Computed values

| compound | space group | system | method | remark | result |
|---|---|---|---|---|---|
| β-phase Si₃N₄ (0001) surface functionalized with NH₂ at 6.0 groups/nm² and NH at 6.0 groups/nm² | - | etch step (*N)2(*NH)SiF + HF(g) + H2O(g) → (*N)2SiF2···*NH2 + H2O(g) (HF adding across the Si-N back bond (to *NH), with H2O as the proton's relay; biaxially strained by -4%), 1.38 nm² supercell | RPBE//r2SCAN+rVV10 | r2SCAN+rVV10 missed its lab check on barriers; other bonds change too | activation barrier (from the adsorbed state) 1.60 eV; transition-state energy (relative to the separated reactants) 0.99 eV; reverse barrier (from an intermediate) 0.92 eV; overall barrier (largest rise from any state to a later one, desorption included) 1.60 eV |
| rs-GaN with 4.17 cation% Mg and 4.17 cation% Ge | - | 0 GPa, Ga₄₄Mg₂Ge₂N₄₈ quasirandom supercell, single configuration | r2SCAN+rVV10 | - | mean Bader charge of Ga 1.76 e; mean Bader charge of Ge 2.13 e; mean Bader charge of Mg 1.72 e; mean Bader charge of N -1.77 e |
| lone Pd adatom at a square-microfaceted A step on Re(0001) | - | - | transition-state theory on PBEsol with r2SCAN+rVV10's prefactor | the same calculation in r2SCAN+rVV10 missed its lab check on barriers | rate per path of hopping on the terrace (25 °C) 2.4e+06 s⁻¹; rate per path of hopping on the terrace (100 °C) 3.8e+07 s⁻¹; rate per path of hopping on the terrace (250 °C) 9.2e+08 s⁻¹; rate per path of hopping on the terrace (400 °C) 5.4e+09 s⁻¹ |
| gaseous IrF2 | - | name: iridium difluoride | binary-encounter-Bethe (BEB) theory on G0W0 levels//ωB97X-D3(BJ) | not checked against measurements | electron-impact ionization rate coefficient (Maxwellian electrons, kT = 2 eV) 1.8e-16 m³/s; electron-impact ionization rate coefficient (Maxwellian electrons, kT = 3 eV) 1.5e-15 m³/s; electron-impact ionization rate coefficient (Maxwellian electrons, kT = 5 eV) 1e-14 m³/s; electron-impact ionization rate coefficient (Maxwellian electrons, kT = 10 eV) 5.3e-14 m³/s |
| amorphous InGaZnO4 | - | In atom (neighbours O at 2.07, 2.16, 2.18, 2.19, 2.33 and 2.36 Å; nearest metal Ga at 3.15 Å; 3.94 Å from the defect) at an O vacancy with one H 2.5 Å away (charge 0; as H on metal; the missing O was bonded to 2 In and 2 Zn; the metals nearest to the vacant site are In at 2.3 Å, Zn at 2.4 Å, Zn at 2.4 Å, In at 2.8 Å and Zn at 2.9 Å) | LAK on r2SCAN geometries | not checked against measurements; a learned potential made the glass; it may ionize in a larger cell; the isotropic part lacks core polarization; this form is never the stable one in HSE06 | isotropic ¹¹⁵In hyperfine coupling 186 MHz; principal ¹¹⁵In hyperfine value (smallest in size) 184 MHz; principal ¹¹⁵In hyperfine value (middle in size) 185 MHz; principal ¹¹⁵In hyperfine value (largest in size) 188 MHz |
| reaction Ni(tmeda)Cl2* → Ni(CH3N(CH2)CH2CH2N(CH3)CH3)Cl2* + H* on Ni/Si-terminated NiSi(111) precovered with 2.6 H per nm² | - | 1.54 nm² cell, tmeda: tetramethylethylenediamine | optB88-vdW//rev-vdW-DF2 | the same calculation in rev-vdW-DF2 missed its lab check on clean surfaces' barriers; only an estimate, as no saddle converged; it binds differently on the clean surface | energy of the transition state less that on the clean surface, both relative to the gas 1.05 eV |
| cubic diindium trioxide | - | Os substitutional on In (OsIn), charge +3, spin 1, on the In site with 6 O at a mean 2.19 Å, about C2 symmetry, nucleus: Os with 6 O at 1.85 to 2.08 Å, part of the defect and with the most spin | DD-PBE0 on HSE06 geometries | transition-metal guests' couplings missed their lab check; the orbital term is left out, and may be large; the isotropic part lacks core polarization | axial ¹⁸⁹Os hyperfine coupling b (A∥ = a + 2b) 26.9 MHz |
| reaction Rh(C2H4)2(acac)* → Rh(C2H4)(acac)* + C2H4* on Rh(211) precovered with 11.2 B per nm² | - | 1.78 nm² cell, acac: acetylacetonate | RPBE//rev-vdW-DF2 | DFT didn't follow the whole path; the top lies below the separated reactants or products | activation barrier from the adsorbed reactant -0.36 eV; energy of the transition state relative to the gas-phase reactant -0.26 eV |
| protonolysis reaction NbI₅ + CH₃CH(CH₃)OH → Nb(CH₃CH(CH₃)O)I4 + HI in the gas phase | - | - | transition-state theory with Eckart tunneling on ωB97M-V//ωB97X-D3(BJ) | this method missed its lab check on rates | log10 of the rate constant in cm³ molecule⁻¹ s⁻¹ (100 °C, high-pressure limit) -15.2; log10 of the rate constant in cm³ molecule⁻¹ s⁻¹ (200 °C, high-pressure limit) -15.4; log10 of the rate constant in cm³ molecule⁻¹ s⁻¹ (300 °C, high-pressure limit) -15.4; log10 of the rate constant in cm³ molecule⁻¹ s⁻¹ (400 °C, high-pressure limit) -15.4 |
| reaction Cu(P(CH3)3)(Cp)* → Cu(P(CH3)3)* + (Cp)* on Al-terminated θ-CuAl2(001) precovered with 6.6 CH3 per nm² | - | 1.83 nm² surface supercell | RPBE//rev-vdW-DF2 | the surface itself rearranges; the saddle has no imaginary mode on a rigid slab; the layer rearranges into a higher form than its reference, and a lower one may exist; the reactant is unbound in this method, so this means little | activation barrier from the adsorbed reactant 2.36 eV |
| TaBr on Si-terminated TaSi₂(10-12) with 3.9 Cl atoms per nm² preadsorbed | - | 1.53 nm² surface supercell | rev-vdW-DF2 | the layer rearranges into a higher form than its reference, and a lower one may exist | shortest bond from adsorbate Ta to surface Si 2.53 Å; shortest bond from adsorbate Ta to surface Ta 2.94 Å; Ta-Br bond length within the adsorbate 2.44 Å |
| amorphous indium-zinc oxide (2:1 In:Zn) | - | In atom (neighbours O at 2.06, 2.06, 2.19 and 2.20 Å; nearest metal Zn at 2.73 Å; 1.78 Å from the defect) with the most spin in its sphere at an O vacancy with one H 2.6 Å away (charge 0; as H on metal; the missing O was bonded to 3 In and 1 Zn; the metals nearest to the vacant site are In at 1.8 Å, Zn at 1.9 Å, In at 2.2 Å, In at 2.7 Å and In at 3.4 Å) | r2SCAN meta-GGA | not checked against measurements; a learned potential made the glass; the structure isn't a minimum in HSE06; it may ionize in a larger cell; this method's Ga and In couplings were 30 to 70% too small in two measured radicals; the isotropic part lacks core polarization; this form is never the stable one in HSE06 | isotropic ¹¹⁵In hyperfine coupling 1736 MHz; principal ¹¹⁵In hyperfine value (smallest in size) 1646 MHz; principal ¹¹⁵In hyperfine value (middle in size) 1650 MHz; principal ¹¹⁵In hyperfine value (largest in size) 1913 MHz |
| diffusion of the pair of substitutional S and a vacancy on Sc sites along the Σ5 (310)[001] symmetric tilt grain boundary in L12 Al3Sc | - | - | RPBE | not checked against measurements; a path might leave an antisite behind; may depend on the cell's width; a lower path may exist | migration barrier in the easiest direction minus the bulk's -0.58 eV; migration barrier in the easiest direction minus the bulk's, plus the segregation energy -2.13 eV |
| amorphous gallium-zinc oxide (5:1 Ga:Zn) | - | O atom (bonded to 3 Ga; 2.08 Å from the defect) at an O vacancy (charge 0; the missing O was bonded to 3 Ga; nearest metals Ga at 1.5 Å, Ga at 1.5 Å, Ga at 2.0 Å, Ga at 3.2 Å and Zn at 3.3 Å) | HSE06 on r2SCAN geometries | such values missed their lab check; a learned potential made the glass | quadrupole coupling C_Q of ¹⁷O 2.58 MHz |
| the aqueous oxidation of the Si-As bond of SiH2(OH)-AsH2 (a cluster model of arsenic-doped silicon) by ClO⁻ | - | 3 further explicit waters, etchant at 1 mol/L, one-step oxidation | LC-ωPBE-D3(BJ)/SMD//B3LYP-D4 | this method missed its lab check | Gibbs energy of the reactant complex relative to the separated reactants (25 °C) 18.2 kJ/mol; Gibbs energy of the transition state relative to the separated reactants (Si-O forms, As-O forms, Si-As breaks and O-Cl breaks, 25 °C) 40.7 kJ/mol; Gibbs energy of the product complex relative to the separated reactants (25 °C) -341.8 kJ/mol |
| AlP (F-43m) with Zn on 3.12% of the Al sites (7.6×10²⁰ cm⁻³) | - | periodic array of neutral dopants, at the undoped r2SCAN lattice, no spin-orbit coupling | LAK on r2SCAN geometries | not checked against measurements | shift on doping of the lowest level into which the valence band edge splits -0.425 eV; spectral weight of the lowest level into which the valence band edge splits 10 %; shift on doping of the second-lowest level into which the valence band edge splits 0.135 eV; spectral weight of the second-lowest level into which the valence band edge splits 88 % |
| pristine ruthenium (0001) substrate | - | Si atom (bonded to 2 C and 2 Cl) of intact adsorbed SiMe2Cl2, 0.99 nm⁻² coverage | PBEsol ΔSCF on r2SCAN+rVV10 geometries | its lab check passed, but had no case like this; at best metastable, as a reacted form is lower | core-level Si 2p3/2 binding energy (from the Fermi level, calibrated to one measured line) 102.06 eV |
| magnesium aluminium oxide spinel | Fd-3m | Ag substitutional on Al (AgAl) | HSE06 hybrid DFT | this charge state isn't settled | distance from the Ag atom to its nearest neighbour, O (charge +2) 1.96 Å; displacement of the Ag atom from the lattice site (charge +2) 0.01 Å; distance from the Ag atom to its nearest neighbour, O (charge +1) 1.98 Å; displacement of the Ag atom from the lattice site (charge +1) 0.01 Å; distance from the Ag atom to its nearest neighbour, O (charge 0) 2.10 Å; displacement of the Ag atom from the lattice site (charge 0) 0.00 Å |
| HfN | Fm-3m | He trapped at a vacancy of N, He next to 3 Hf and 3 N | r2SCAN meta-GGA | not checked against measurements | binding energy of interstitial He to the vacancy (positive if they attract, without zero-point energy) 0.73 eV; binding energy of interstitial He to the vacancy (positive if they attract, with zero-point energy) 0.76 eV |
| B₂H₆ adsorption complex on clean Pd(111) | - | coverage 0.95 per nm², reacted: split into B2H5 (on Pd) and H (on Pd), 2 B-H bonds opened | vdW-DF2 | the same calculation in r2SCAN+rVV10 missed its lab check; other products may be lower | reactive adsorption energy from the gas (negative if exothermic) -0.44 eV |
| clean m-ZrO₂(-111) | - | surface Zr atom (bonded to 6 O, and to N of the adsorbate; 1.1 Å below the adsorbate-free surface's top heavy atom; one of 4 alike) beside the adsorbed product of the step Hf(NMe2)3* → Hf(NMe2)2* + NMe2* (earlier: Hf(NMe2)4 dissociates at its bond to NMe2), 0.75 nm⁻² coverage | r2SCAN ΔSCF on r2SCAN+rVV10 geometries | its lab check passed, but had no case like this; the product may have lower forms; less sure for a transition metal in a compound | core-level Zr 3d5/2 binding-energy shift (relative to the substrate's own line) -0.14 eV; initial-state part of the Zr 3d5/2 shift (relative to the substrate's own line) -0.06 eV; final-state (screening) part of the Zr 3d5/2 shift (relative to the substrate's own line) -0.08 eV |
| a-InGaZnO (In:Ga:Zn = 4:1:1) with one O atom replaced by F | - | - | DD-PBE0 | a learned potential made the glass; not checked against measurements; the sites that gave a value needn't be typical | standard deviation over sites of the reaction energy of filling the O vacancy (from ½F2, charge +2 when empty and +1 when filled, Fermi level at the conduction band minimum) 0.34 eV |
| gas-phase reaction HfCpCl3 + Si(OH)(OSiH3)3 → Hf(OH)Cl3 + Si(OSiH3)3(cyclo[CHCHCHCHCH]) | - | second reactant: a molecular model of a lone silanol; surface modeled: silica | transition-state theory with Eckart tunneling on r2SCAN-D4//ωB97X-D3(BJ) | not checked against measurements; another of the model's groups binds in the highest saddle, which may lie too low | log10 of the rate constant in cm³ molecule⁻¹ s⁻¹ (100 °C, high-pressure limit) -34.6; log10 of the rate constant in cm³ molecule⁻¹ s⁻¹ (200 °C, high-pressure limit) -31.3; log10 of the rate constant in cm³ molecule⁻¹ s⁻¹ (300 °C, high-pressure limit) -29.0; log10 of the rate constant in cm³ molecule⁻¹ s⁻¹ (400 °C, high-pressure limit) -27.4 |
| HCOOH* dissociation to COOH* + H* on CO/Mo(321) with 9.0 CO species/nm² | - | 1.11 nm² surface supercell | harmonic transition-state theory on rev-vdW-DF2 | this method missed its lab check on clean surfaces' barriers; the surface itself rearranges; the layer has a lower arrangement that the search missed; the layer rearranges into a higher form than its reference, and a lower one may exist; the search may have missed a lower arrangement of the layer | log10 of the forward rate constant in s⁻¹ (200 °C) 7.2; log10 of the forward rate constant in s⁻¹ (300 °C) 8.1; log10 of the forward rate constant in s⁻¹ (400 °C) 8.8 |